Simulation summary

Task: estimate the PBEsol (partly with r²SCAN force constants) + T-matrix result for an As interstitial in c-boron nitride (in the q = -1 charge state) (remark: not checked against measurements; the defect's scattering is probably a little low; a weak resonance can come from the cell's size; from a small supercell, whose images affect the defect strongly).
Answer: resonance frequency for phonon scattering 7.7 THz

Q: What does rev-vdW-DF2//r²SCAN+rVV10 give for the etch step (*Si)GeH2Cl → *SiH + GeHCl(g) (GeHCl leaving) on hydrogen-terminated silicon (111) with one Si-H bond per top-layer atom (lateral cell size: 1.15 nm²) (remark: r2SCAN+rVV10 missed its lab check on desorption)?
A: The ΔEr (final state: separated products) is 1.44 eV.

Q: What does HSE06 on r²SCAN+rVV10 geometries give for a free-standing (-111) slab of monoclinic (P21/c) HfO2 with 2 cation layers (4 H2O adsorbed on each surface per 44 Å² cell) (remark: not checked against measurements; some molecules are loosely bound and turn easily; sensitive to the arrangement of H; the k-mesh can miss a band edge)?
A: The ionization energy averaged over both surfaces is 6.20 eV, the EA (average of both surfaces) is 0.71 eV and the calculated energy gap (counting any surface states) is 5.49 eV.

Q: What does scalar-relativistic r²SCAN give for an isolated B⁰–Sc⁰ atom pair (positive sign corresponds to δ+ on Sc, lowest electronic state obtained)?
A: The dipole moment function μ(R) at R = 0.1 Å is 1.87 D, the dipole moment function μ(R) at R = 0.125 Å is 1.64 D, the dipole moment function μ(R) at R = 0.15 Å is 1.40 D, the dipole moment function μ(R) at R = 0.2 Å is 1.06 D, the dipole moment function μ(R) at R = 0.25 Å is 2.78 D and the dipole moment function μ(R) at R = 0.3 Å is 2.42 D.

Q: What does scalar-relativistic Hartree-Fock give for an isolated F⁰–Te⁰ atom pair (b = 0 trajectory on the lowest electronic state found, as a function of relative translational energy) (remark: not checked against measurements)?
A: The distance of closest approach at 1000 eV is 0.4882 Å and the distance of closest approach at 3000 eV is 0.3198 Å.

Task: estimate the r²SCAN result for a Zn atom (bonded to 4 O; 3.17 Å from the defect) at interstitial H (charge -1; as H on metal; nearest metals Ga at 1.6 Å, Zn at 1.9 Å, Zn at 2.3 Å, In at 3.0 Å and Zn at 3.2 Å) in amorphous mixed oxide of indium, gallium and zinc in the atomic proportions 1:1:2 (remark: not checked against measurements; a learned potential made the glass; usually not the lowest form at this charge; includes a lasting rearrangement of the glass; without the cell's charged background, about 0.2 eV higher per unit of positive charge; with the core hole its sign may differ).
Answer: Zn 1s BE shift (initial state only) vs. mean Zn BE of the defect-free film 0.24 eV and change in the atom's initial-state Zn 1s binding energy on introducing the defect 0.00 eV

Q: What does BEEF-vdW on rescaled rev-vdW-DF2 geometries give for outward hopping of atomic H at the Ru(0001) facet (6 H* per cell, areal density 10.5 nm⁻², weakest-binding H emerging from its minimum-energy site ≤ 2.15 Å deep to its minimum-energy surface site, other H* staying adsorbed) (remark: not checked against measurements; the saddle leads to a state with another adatom moved)?
A: The overall activation energy (no ZPE) is 0.05 eV.

Q: What does RPBE give for W at the coincidence-site interface formed by Mo(110) and 3C-SiC(111) with Si termination (interfacial solute density of one atom per 0.84 nm², 6:5 surface cells in coincidence at 19.5°, SiC side strained by 2.3% and 0.2%) (remark: the same calculation in r2SCAN missed its lab check; an idealized interface, with no sites tried inside the SiC; includes a transfer of charge that parted faces wouldn't have)?
A: The solute-induced change in the work of separation per solute atom in the Rice-Wang model, solute on the SiC side after fracture (negative = embrittling) is 2.10 eV.

Q: What does ωB97M-V//ωB97X-D3(BJ) give for the gas-phase ion-pair formation e⁻ + Ru(C2H4)(CO)2 → Ru(C2H4)(CO)⁻ + CO⁺ + e⁻ (remark: not checked against measurements)?
A: The minimum energy thermochemically required for the reaction at 0 K is 14.83 eV.

Q: What does HSE06 on r²SCAN geometries give for a Zn atom (bonded to 4 O; 3.52 Å from the defect) at an O vacancy holding one H (charge -1; as H on metal; the missing O was bonded to 2 In and 2 Ga; nearest metals In at 1.5 Å, Zn at 1.7 Å, In at 2.3 Å, Ga at 2.8 Å and Ga at 3.7 Å) in amorphous mixed oxide of indium, gallium and zinc in the atomic proportions 4:2:3 (remark: such values missed their lab check; a learned potential made the glass; metals trap two of the electrons, and in HSE06 such forms are almost never as stable as charge +1)?
A: The zinc-67 quadrupolar coupling C_Q is -22.3 MHz.

Task: estimate the r²SCAN on r²SCAN+rVV10 geometries result for an N atom (bonded to 2 C and Hf) of intact adsorbed Hf(NMe2)4 on bare TiN(100) (coverage 0.86 per nm²).
Answer: Q_Bader of N (ground state) -1.31 e

Q: What does r²SCAN ΔSCF on r²SCAN+rVV10 geometries give for a Cl atom (bonded to B; accepting an H bond from N; one of 3 alike) of intact adsorbed BCl3 on β-Si3N4(0001) surface with 6.0 NH2 and 6.0 NH groups per nm² (coverage 0.67 × 10¹⁴ cm⁻²) (remark: its lab check passed, but had no case like this)?
A: The BE(Cl 2p3/2) relative to E_vac of the surface prior to adsorption (single-line experimental calibration) is 203.12 eV.